{"compound": "Ca2Ni3Ge", "space_group": "R-3m", "method": "r²SCAN", "mean Bader effective charge Q_B of Ca [e]": 1.27, "mean Bader effective charge Q_B of Ni [e]": -0.61, "mean Bader effective charge Q_B of Ge [e]": -0.69}